DFT results

Crystal & Space group & Method & Result & expt. \\
\hline
AgBTeS & Cc, #9 & r²SCAN & theoretical density 5.84 g/cm^3; energy relative to competing phases 215 meV/atom; cohesive energy 3.63 eV per atom & - \\
CsLiHgTe₂ & I-4m2, #119 & r2SCAN+rVV10 & theoretical density 5.97 g/cm^3; energy relative to competing phases -48 meV/atom; cohesive energy 2.55 eV per atom & - \\
tetradymite (Bi₂Te₂S) & R-3m, #166 & r2SCAN+rVV10 & theoretical density 7.34 g/cm^3; energy relative to competing phases -11 meV/atom; cohesive energy 2.98 eV per atom & density 7.3 g/cm³ (tetradymite, natural mineral) \\
TmRh₃C & Pm-3m, #221 & r²SCAN & theoretical density 11.61 g/cm^3; energy relative to competing phases 30 meV/atom; density of states at the Fermi level 0.08 per eV per atom & - \\